[SevenNet-0 (machine-learned potential)] Ba2HfPbO6 [P4/mmm]: formation enthalpy = -2.57 eV per atom
[PET-OMat-S (machine-learned potential)] ZrHfCN [R3m]: formation enthalpy = -1.45 eV per atom
[AM05] Li₂MgP [Pnma] (remark: doubtful: it includes the strain energy of another functional's geometry): formation enthalpy = -0.46 eV per atom
[DFT (PBEsol)] ZrGeSi2O8 [Pm] (remark: doubtful: it includes the strain energy of another functional's geometry): formation enthalpy = -2.58 eV per atom
[vdW-DF-cx] rutile TiO2 [P42/mnm]: formation enthalpy = -3.32 eV per atom; vs experiment: formation enthalpy = -945 kJ/mol (rutile, 298 K)
[r2SCAN meta-GGA] MoTiN₂ [C2/m]: formation enthalpy = -1.12 eV per atom
[vdW-DF-C09] ScInO₃ [Pm-3m] (remark: doubtful: it includes the strain energy of another functional's geometry): formation enthalpy = -2.10 eV per atom
[r2SCAN meta-GGA] Nb₃WC₂N₂ [Pm]: formation enthalpy = -0.78 eV per atom
[AM05] SnZnAg₂H₈ [P3m1] (remark: doubtful: it includes the strain energy of another functional's geometry): formation enthalpy = 0.49 eV per atom
[PET-OMat-S (machine-learned potential)] Al₂Ba [Fd-3m]: formation enthalpy = -0.20 eV per atom
[DFT (PBE)] Ni₃Nd₂SiGe₄ [Ibam]: formation enthalpy = -0.68 eV per atom
[PBE+D3(BJ)] CuCdO₂ [P2₁/m]: formation enthalpy = -0.74 eV per atom
[DFT (PBEsol)] Fe₂AsBr [P-6m2]: formation enthalpy = 0.07 eV per atom
[DFT (PBEsol)] BiAlRh₄Zr₂ [R-3m]: formation enthalpy = -0.74 eV per atom
[PET-OMat-S (machine-learned potential)] WMo2N3 [P-6m2]: formation enthalpy = -0.42 eV per atom
[DFT (PBE)] In2Ga3Sb2As3 [Imm2]: formation enthalpy = -0.20 eV per atom
[PBE+D3(BJ)] SbTaBi2Cl2 [P-6m2]: formation enthalpy = -0.17 eV per atom
[SevenNet-0+D3(BJ) (machine-learned potential)] As₂O₃, sheet: formation enthalpy = -1.19 eV per atom
[BLYP] Sc₂YN₃ [P4/mmm]: formation enthalpy = -2.08 eV per atom
[PBE+D3] BaPI [Cc] (remark: doubtful: it includes the strain energy of another functional's geometry): formation enthalpy = -0.88 eV per atom
[r2SCAN meta-GGA] SnTiS₄ [I-4m2] (remark: doubtful: it includes the strain energy of another functional's geometry): formation enthalpy = -0.81 eV per atom
[PW91] hexagonal InN (remark: doubtful: it includes the strain energy of another functional's geometry): formation enthalpy = 0.08 eV per atom; vs experiment: formation enthalpy = -4.6 kcal/mol (wurtzite, 298 K)
[WC] Ga₃In₄As₇ [R3m], R3m ordering, 14% unlike pairs (remark: doubtful: it includes the strain energy of another functional's geometry): formation enthalpy = -0.23 eV per atom
[SevenNet-l3i5 (machine-learned potential)] CrWCN [P3m1]: formation enthalpy = -0.19 eV per atom
[DFT (PBE)] LaYO3 [R3c] (remark: doubtful: it includes the strain energy of another functional's geometry): formation enthalpy = -3.49 eV per atom
[DFT (PBE)] Nb2S3Se [P-6m2], P-6m2 order with 15% unlike pairs (remark: doubtful: it includes the strain energy of another functional's geometry): formation enthalpy = -0.98 eV per atom
[MACE-MPA-0 (machine-learned potential)] CaSiO₃ [R-3c]: formation enthalpy = -2.95 eV per atom; vs experiment: CaSiO3 (phase not stated): formation enthalpy = -1630 kJ/mol (298 K)
[SCAN] Ga₄Al₃As₇ [R3m] (remark: doubtful: it includes the strain energy of another functional's geometry): formation enthalpy = -0.46 eV per atom
[DFT (PBE)] CdHgTe2 [P3m1], P3m1 order with 12% unlike pairs: formation enthalpy = -0.30 eV per atom
[LAK] MoTiSi₄ [Amm2] (remark: doubtful: it includes the strain energy of another functional's geometry): formation enthalpy = -0.19 eV per atom
[DFT (PBEsol)] ordered In₀.₅Al₀.₂₅Ga₀.₂₅Sb [P3m1]: formation enthalpy = -0.06 eV per atom
[DFT (PBE)] Ga₈CoDy₂ [P4/mmm]: formation enthalpy = -0.49 eV per atom